According to LDA + Landauer transport, molybdenum impurity at the Σ5 (210)[001] symmetric tilt boundary in fcc copper (replacing Cu, 3.5 solute atoms per nm²) (remark: the same calculation in r2SCAN missed its lab check on pure metals' clean boundaries; what a magnetic solute adds depends strongly on the functional; the functionals differ on the solute's moment; may not be converged; its magnetic state is unsure) has a segregation-induced change in GB specific resistance of 0.629 fΩ m², an areal resistance of 0.766 fΩ m², a mean probability of electron backscattering at the interface of 47.1 % and a Landauer conductance per unit area of 0.6146 ×10¹⁵ S/m².